ordered Sn$_{0.125}$Ge$_{0.125}$Si$_{0.75}$ in #5 (atomic ordering with C2 symmetry) was studied in GFN1-xTB (tight binding), where its total energy with respect to the I$\bar{4}$-ordered phase equals 25.85 meV/atom.
Within DFT-PBEsol, AgCuGa$_2$Se$_4$ in #42 is found to have a total energy with respect to the I$\bar{4}$-ordered phase of 18.27 meV/atom.
Within PET-MAD-S 1.6 (machine-learned potential), AgAuGa$_2$Se$_4$ in #42 is found to have a total energy with respect to the I$\bar{4}$-ordered phase of 27.88 meV/atom.
Within DFT-HSE06, SiGeS4 in P2221 is found to have a total energy with respect to the I$\bar{4}$-ordered phase of 3.059 meV/atom.
Mg4SeSTe2 in P1 was studied in DFT-PBEsol, where its total energy with respect to the I$\bar{4}$-ordered phase equals 13.67 meV/atom.
Within DFT-PBEsol, Cd$_2$GeP$_4$Sn in #42 is found to have a total energy with respect to the I$\bar{4}$-ordered phase of 38.84 meV/atom.
K2Au4AsP in C2 (C2 order) was studied in DFT-r2SCAN (remark: doubtful: it includes the strain energy of another functional's geometry), where its total energy with respect to the I$\bar{4}$-ordered phase equals 4.002 meV/atom.
Within MS-PBEl, MgZnSn2As4 in Aem2 (remark: doubtful: it includes the strain energy of another functional's geometry) is found to have a total energy with respect to the I$\bar{4}$-ordered phase of 23.71 meV/atom.